{"compound": "ZrMoSe3Te", "space_group": "P3m1", "system": "Cl substituting for Se (site 2 of 3), 1 in 12", "method": "r2SCAN+rVV10", "ΔE_sub [eV]": 0.35}
{"compound": "ordered In₀.₅Ga₀.₅Se₀.₁₂₅Te₀.₈₇₅", "space_group": "Pm", "system": "Si dopant on a Ga site (Si_Ga) (site 2 of 4), 1 in 8", "method": "rVV10", "remark": "doubtful", "ΔE_sub [eV]": 1.41}
{"compound": "rhombohedral SnCdO₃", "system": "Ca dopant on a Sn site (Ca_Sn), 1 in 8", "method": "HSE06", "remark": "doubtful: it includes the strain energy of another functional's geometry", "ΔE_sub [eV]": 2.90}
{"compound": "ordered Si₀.₅Ge₀.₁Sn₀.₄", "space_group": "C2", "system": "Pb dopant on a Si site (Pb_Si) (site 5 of 5), 1 in 15", "method": "optB88-vdW", "remark": "doubtful: it includes the strain energy of another functional's geometry", "ΔE_sub [eV]": 0.37}
{"compound": "Ag-Zn-Al compound Ag₄Zn₂Al", "space_group": "Cmmm", "system": "Si dopant on an Al site (Si_Al), 1 in 4", "method": "LDA", "remark": "doubtful: it includes the strain energy of another functional's geometry", "ΔE_sub [eV]": 0.74}
{"compound": "ordered Cd₀.₇₅Hg₀.₂₅S", "space_group": "P4̄m2", "system": "P dopant on a S site (P_S) (next to 4 Cd), 1 in 16", "method": "HSE06", "ΔE_sub [eV]": 2.81}
{"compound": "orthorhombic CuSrO₂", "system": "Sb dopant on a Cu site (Sb_Cu), 1 in 8", "method": "PBEsol", "ΔE_sub [eV]": -0.09}
{"compound": "CdZn3O4", "space_group": "P21", "system": "F substituting for O (site 1 of 4), 1 in 16", "method": "r2SCAN", "ΔE_sub [eV]": -0.48}
{"compound": "antiperovskite ZnNi₃C", "system": "Mg dopant on a Zn site (Mg_Zn), 1 in 8", "method": "LDA", "remark": "doubtful: it includes the strain energy of another functional's geometry", "ΔE_sub [eV]": -0.82}
{"compound": "hafnium tantalum vanadium silicide (HfTaVSi₆)", "space_group": "P2", "system": "Ga dopant on a Si site (Ga_Si) (next to 1 Hf, 5 Si, 1 Ta and 3 V), 1 in 24", "method": "PBEsol", "ΔE_sub [eV]": 0.55}
{"compound": "ZnAl2Te4", "space_group": "P-42m", "system": "Ga substituting for Al, 1 in 8", "method": "r2SCAN", "ΔE_sub [eV]": 0.40}
{"compound": "lead selenide (PbSe₂)", "space_group": "I4/mcm", "system": "Lu dopant on a Pb site (Lu_Pb), 1 in 8", "method": "MS0", "remark": "doubtful", "ΔE_sub [eV]": -2.73}
{"compound": "Ti2VO6", "space_group": "C222", "system": "Cr substituting for V, 1 in 4", "method": "PBEsol", "ΔE_sub [eV]": 1.75}
{"compound": "niobium silicide (Nb₃Si₂)", "space_group": "P4/mbm", "system": "Pb dopant on a Si site (Pb_Si), 1 in 12", "method": "PBEsol", "ΔE_sub [eV]": 3.52}
{"compound": "Pt-Cu-Ga compound Pt₅Cu₂Ga", "space_group": "Pbam", "system": "Ag dopant on a Cu site (Ag_Cu), 1 in 8", "method": "PBEsol", "ΔE_sub [eV]": 0.65}
{"compound": "barium nickel tin germanide (BaNiSnGe₂)", "space_group": "I4mm", "system": "Pt dopant on a Ni site (Pt_Ni), 1 in 5", "method": "r2SCAN", "ΔE_sub [eV]": -1.25}
{"compound": "MgO2", "space_group": "Pa-3", "system": "Se substituting for O, 1 in 32", "method": "r2SCAN", "ΔE_sub [eV]": 3.36}
{"compound": "Ba3VO5", "space_group": "I4/mcm", "system": "Sr substituting for Ba (10-fold site), 1 in 12", "method": "r2SCAN+D3(BJ)", "ΔE_sub [eV]": 0.42}
{"compound": "Cd4Zn2STe5", "space_group": "P1", "system": "Ga substituting for Zn (site 1 of 2), 1 in 6", "method": "r2SCAN", "ΔE_sub [eV]": 1.17}
{"compound": "In₃AsSSe₂", "space_group": "Pmn2₁", "system": "Sb dopant on an As site (Sb_As), 1 in 4", "method": "r2SCAN+SOC", "remark": "doubtful: it includes the strain energy of another functional's geometry", "ΔE_sub [eV]": 0.58}
{"compound": "cobalt nickel silicide (Co₃Ni₃Si₄)", "space_group": "Pmm2", "system": "Pd dopant on a Ni site (Pd_Ni) (next to 2 Co, 3 Ni and 6 Si), 1 in 12", "method": "MACE-MPA-0 (machine-learned potential)", "ΔE_sub [eV]": 0.10}
{"compound": "molybdenum vanadium selenide (Mo₃VSe₈)", "space_group": "P6̄m2", "system": "Ga dopant on a Mo site (Ga_Mo) (site 2 of 2), 1 in 9", "method": "HSE06", "remark": "doubtful: it includes the strain energy of another functional's geometry", "ΔE_sub [eV]": 4.44}
{"compound": "Mn-Pd-Cu compound Mn₂Pd₅Cu", "space_group": "I4/mmm", "system": "Co dopant on a Cu site (Co_Cu), 1 in 4", "method": "HSE06", "ΔE_sub [eV]": -0.48}
{"compound": "palladium germanide (Pd₅Ge)", "space_group": "C2/m", "system": "Ag dopant on a Pd site (Ag_Pd) (next to 2 Ge and 9 Pd), 1 in 30", "method": "PET-MAD-S 1.6 (machine-learned potential)", "ΔE_sub [eV]": 0.57}